DFT results

A nearest-neighbor Be_Si–O_i pair in 4H-CSi (4H polytype, charge state -2, point group Cs) was studied in RPBE at r²SCAN's lattice, where its bond length r(O–C) in the defect centre equals 1.427 angstrom and its bond length r(Be–O) in the defect centre equals 1.542 angstrom. Within LAK on r²SCAN geometries, an In atom (bonded to 5 O; 3.66 Å from the defect) at an O vacancy holding one H (charge -1; as H on metal; the missing O was bonded to 4 Zn; nearest metals Zn at 1.1 Å, Zn at 1.6 Å, Zn at 2.2 Å, Zn at 3.2 Å and Zn at 3.3 Å) in amorphous mixed oxide of indium, gallium and zinc in the atomic proportions 1:1:4 (remark: such values missed their lab check, which had only other elements; a learned potential made the glass; metals trap two of the electrons, and in HSE06 such forms are almost never as stable as charge +1; includes a lasting rearrangement of the glass) is found to have a ¹¹⁵In quadrupole coupling C_Q (eQV_zz/h) of -239 MHz. Within rev-vdW-DF2, the SiF2N(CH3)2_ads → N(CH3)2_ads + SiF2_ads step on the Ru/Si-terminated surface of CsCl-type RuSi(110) (remark: this method missed its lab check) is found to have a reaction barrier measured from the adsorbed reactant of 1.10 eV. interstitial Ir in amorphous TaN (seeded in the largest open-volume sites and relaxed, site-averaged) was studied in PBEsol on r²SCAN geometries (remark: not checked against measurements; a learned potential made the glass; the glass settled further at some sites), where its insertion energy relative to bulk Ir equals 0.51 eV. Within ωB97M-V//ωB97X-D3(BJ), the gas-phase dissociative ionization e⁻ + Ru(NH2)2 → Ru(NH2) + NH2⁺ + 2 e⁻ (remark: not checked against measurements; a ground state's spin is unsure) is found to have a 0 K thermochemical threshold energy of 14.19 eV. Within LAK on r²SCAN geometries, an O atom (bonded to 4 In; 3.61 Å from the defect) at interstitial H (charge -1; as H on metal; nearest metals In at 1.8 Å, In at 1.9 Å, Ga at 3.1 Å, Ga at 3.3 Å and In at 3.3 Å) in amorphous mixed oxide of indium, gallium and zinc in the atomic proportions 10:1:1 (remark: such values missed their lab check; a learned potential made the glass; usually not the lowest form at this charge; includes a lasting rearrangement of the glass) is found to have a nuclear quadrupole coupling constant C_Q of ¹⁷O of 1.18 MHz. subsurface N interstitial in Al(111) (N areal density 2.0 nm⁻², energetically preferred site in the top 2.15 Å of the solid) was studied in rev-vdW-DF2 (remark: this method missed its lab check on pure metals), where its E_abs(N) vs. NH3(g) − 3/2 H2(g) (exothermic if < 0) equals -0.36 eV and its E − E(N on surface) equals 0.11 eV. Within rev-vdW-DF2//r²SCAN+rVV10, the reaction O-H* + SiMe2(NMe2)2 → O-SiMe(NMe2)2* + CH4 (first ligand exchange) on amorphous SiO2 with 4.1 OH/nm² (periodic surface cell, 1.45 nm²) (remark: not checked against measurements; one patch of a glass that a learned potential made) is found to have an adsorption energy before reaction (negative if bound) of -1.11 eV and a reaction energy ΔE, separated reactants → separated products of -2.08 eV. a free-standing (011) film of 4 cation layers cut from polar orthorhombic (Pca21) HfO2 (polar axis c, with 1 × (F⁻ added on the positive face and O replaced by F on the negative face) per 37 Å² cell) was studied in r²SCAN+rVV10 (remark: not checked against measurements), where its mean metal–ligand bond distance ⟨d⟩ in metal layer 1 numbered from the positive polar face equals 2.067 angstrom, its mean metal–ligand bond distance ⟨d⟩ in metal layer 2 numbered from the positive polar face equals 2.124 angstrom, its mean metal–ligand bond distance ⟨d⟩ in metal layer 3 numbered from the positive polar face equals 2.128 angstrom and its mean metal–ligand bond distance ⟨d⟩ in metal layer 4 numbered from the positive polar face equals 2.070 angstrom. Within r²SCAN, interstitial lanthanum atom at a 30° Shockley partial dislocation in Si (No. 227) (Burgers vector 1/6⟨112⟩, line along ⟨110⟩, glide plane (111), core structure: glide set, with its core atoms paired along the line, one defect per 15.4 Å of line) is found to have a distance between lanthanum and its closest atom in the bulk, charge +1 of 2.91 angstrom and a net charge on the lanthanum atom from Löwdin population analysis, for the bulk defect with total charge +1 of 0.60 e. Within r²SCAN+rVV10, initially bare amorphous Al2O3, after adsorbing 9.9 HF per nm² (1.11 nm² cell) (remark: a rebuilt layer, which a real surface needn't reach; one patch of a glass that a learned potential made; the slab may be too thin) is found to have a ⟨q_Bader⟩ before modification, lifted surface O bonded to 2 added H of -1.72 e, an average Bader charge after modification on lifted surface O bonded to 2 added H of -1.29 e, an average length of the intact O–Al back bonds before surface modification (lifted surface O bonded to 2 added H) of 1.726 angstrom and an average length of the remaining back bonds to Al on the modified surface, for lifted surface O binding 2 added H of 1.958 angstrom. An O atom (bonded to 1 Ga and 2 Zn; to 2 Ga and 2 Zn without the defect; 3.08 Å from the defect) at an O vacancy holding one H (charge -1; as H on metal; the missing O was bonded to 1 Ga and 3 Zn; nearest metals Zn at 1.8 Å, Zn at 1.9 Å, Zn at 2.0 Å, Ga at 3.0 Å and In at 3.3 Å) in InGaZnO4 in the amorphous phase was studied in HSE06 on r²SCAN geometries (remark: such values missed their lab check; a learned potential made the glass; it may ionize in a larger cell; metals trap two of the electrons, and in HSE06 such forms are almost never as stable as charge +1), where its nuclear quadrupole coupling constant C_Q of ¹⁷O equals 4.82 MHz. the elementary step CH2NH* → CHNH* + H* on the Si-terminated (210) surface of TiSi (cell with b < c < a) was studied in optB88-vdW//rev-vdW-DF2 (remark: the same calculation in rev-vdW-DF2 missed its lab check), where its reaction barrier measured from the adsorbed reactant equals 0.67 eV and its transition-state energy relative to the gas-phase reactant equals -0.93 eV. La2Te5 (No. 63) (geometry optimized at the r²SCAN level, axis convention a < c < b) was studied in r²SCAN + spin-orbit coupling (remark: without dispersion, so weakly bound layers or chains may lie too far apart), where its ρ₀λ product along a (constant mean free path approximation) equals 17.1 ×10⁻¹⁶ Ω m², its b-axis ρ₀λ figure of merit in the constant-mean-free-path approximation equals 230000 ×10⁻¹⁶ Ω m², its product of bulk resistivity and electron mean free path for current along c, with constant mean free path equals 17.1 ×10⁻¹⁶ Ω m² and its ρ0λ from the directionally averaged conductivity in the constant-mean-free-path approximation equals 25.7 ×10⁻¹⁶ Ω m². Within RPBE on rescaled r²SCAN geometries, a free-standing 2.35 nm thick (110) film of Nb (Im-3m) (10 atomic layers, 300 K, current along [1-1-1]) (remark: not checked against measurements) is found to have a ballistic conductance normalised to width of 44.4 G₀/nm, a G_ballistic/A of 1.46 ×10¹⁵ S/m², a ballistic conductance per unit area relative to bulk of 0.793 and a fraction of bulk conductivity at the same constant scattering time of 0.650. The point defect C_Si in Si3W5 (No. 140) (Si 4a site) was studied in PBEsol + defect scattering theory (remark: not checked against measurements; may not be converged with the cell's size; spin-orbit coupling would change it), where its orientationally averaged specific residual resistivity (dilute limit) equals 33.5 μΩ cm per at.%. Within RPBE, Ag2AlLi (No. 225) (remark: not checked against measurements) is found to have a SF, summed over both spins of 33.6 Å⁻², a ⟨vF⟩ of 12.2 ×10⁵ m/s and a density of states at the Fermi level of 0.287 states/(eV atom). A nearest-neighbor O_N–Va_Al pair in AlN (charge 0, spin 1, about Cs symmetry, nucleus: O with 3 Al at 1.82 Å, part of the defect, 3.55 Å from the atom with the most spin) was studied in HSE06, where its smallest-magnitude principal value of the ¹⁷O hyperfine tensor equals 1.03 MHz, its intermediate-magnitude principal value of the ¹⁷O hyperfine tensor equals 1.27 MHz, its ¹⁷O HFC principal value Aii (greatest in magnitude) equals 1.53 MHz and its core-polarization contribution to the ¹⁷O isotropic hyperfine coupling constant equals 0.02 MHz. SF4 adsorbed on hydroxylated anatase TiO2(001), with 4.7 terminal OH per nm² (coverage 0.78 per nm², intact) was studied in r²SCAN+rVV10 (remark: not checked against measurements; the real surface's reconstruction is left out; at best metastable, as a reacted form is lower in r2SCAN+rVV10), where its E_ads (negative for stable adsorption) equals -0.56 eV. Within r²SCAN+rVV10, the reaction 1/2 S2(g) → S(surface) on S/Cu(111) with 18.2 S atoms nm⁻² adsorbed on the originally clean surface (0.66 nm^2 surface supercell) (remark: this method missed its lab check; a rebuilt layer, which a real surface needn't reach) is found to have a mean energy of reaction for building up this coverage from zero of -1.51 eV and an avg. reaction energy, initial coverage 13.7 nm⁻², final coverage as stated of -1.11 eV. the gas-phase reaction Si(NMe2)3(StBu) → Si(NMe2)3(SH) + Me2C=CH2 was studied in transition-state theory on PBE0-D3(BJ) (remark: not checked against measurements), where its log10 k∞ (s⁻¹) at 200 °C equals -9.1, its log10 k∞ (s⁻¹) at 300 °C equals -5.1 and its log10 k∞ (s⁻¹) at 400 °C equals -2.2. Mo_Al at the Σ3 (112)[1-10] STGB in CsCl-type NiAl (0.80 nm² per solute atom) was studied in PBEsol (remark: not checked against measurements), where its Rice-Wang ΔW_sep per solute, most favorable free-surface site on either side of the fracture (< 0 embrittling) equals -0.22 eV. Within HSE06 (partly with r²SCAN force constants) + T-matrix and Boltzmann transport, the point defect Ni_i in AsGa (1 × 10²⁰ neutral defects per cubic centimeter) (remark: the same calculation in r2SCAN missed its lab check) is found to have a κph at 300 K for a 20 nm phonon-boundary scattering length of 5.68 W/m-K, a κph at 300 K for a 100 nm phonon-boundary scattering length of 10.8 W/m-K and a κph at 300 K for a 1000 nm phonon-boundary scattering length of 18.8 W/m-K. atomic F adsorbed on Si0.5Ge0.5(100)-(2×1), with one H on each dimer atom (at an adsorbate coverage of 0.82 per square nanometre) was studied in r²SCAN+rVV10 (remark: one random arrangement of the alloy; a bond of the surface opens), where its closest bonding distance of adsorbate F to surface Si equals 1.62 angstrom.